| Formula | Space group | Functional | Result |
|---|---|---|---|
| Cu2RuSc3 | No. 123 | hybrid DFT (HSE06) | calculated E_gap 0.00 eV |
| CoSc3 | No. 194 | DFT (r2SCAN) | density of states within about 0.2 eV of the Fermi energy 1.415 states/eV per atom |
| CmPt2 | No. 227 | optPBE-vdW | enthalpy of formation -1.06 eV/atom |
| MgBeGe2Sb4 | I-4 | hybrid DFT (HSE06) | me* 0.18 mₑ |